Computed values

r2SCAN+D3(BJ) predicts that Ga2SSe (P2/m) has a computed smallest direct gap of 1.599 eV.

SevenNet-0 (machine-learned potential) gives a (110) slab of AlMgNiPt (F-43m) (17.0 Å thick layer) a surface energy of 1.12 J/m2.

HSE06 hybrid DFT gives Cd4MgS5 (R3m) a volume of 24.9 Å³/atom.

mBEEF predicts that a (010) slab of AgInTe3Zr (P2_1/m) (10.2 Å thick layer) has a work function of 4.88 eV.

HSE06 hybrid DFT gives GaTe5Y6 (C2/m) a computed band gap of 0.00 eV.

SevenNet-l3i5 (machine-learned potential) gives CoNi (P-6m2) a volume of 10.8 Å³/atom.

PET-OMAD-S (machine-learned potential) gives a (010) slab of S5Sc6Si (C2/m) (16.5 Å thick layer) a surface energy of 1.17 J/m2.

SevenNet-0 (machine-learned potential) gives BaInPt2 (R-3m) (remark: without LO-TO splitting) a highest zone-center phonon frequency of 141 cm-1.

PET-MAD-S 1.6 (machine-learned potential) gives a neutral rhodium antisite on the aluminum site (next to 5 Al) in Al6BaRh (P4/mmm) (32-atom supercell, referenced to the pure elements) a formation energy of -0.93 eV.

r2SCAN+D3(BJ) predicts that an ultrathin sheet of I2SSb2Se (Pm) (2 monolayers) has a mean electron effective mass of 0.33 m_e.

r2SCAN meta-GGA predicts that the (001) surface of ScAu2Si (Cmcm) (10.4 Å film) has a mean distance to the nearest neighbour of 2.541 Å, a distance between the film's outermost nuclei of 9.300 Å and a shortest distance between two atoms of 2.355 Å.

HSE06 hybrid DFT gives the (10-10) surface of Pt3GeBi5 (P31m) (5.7 Å film) (remark: doubtful) a density of states within about 0.2 eV of the Fermi level of 0.543 states/eV per atom.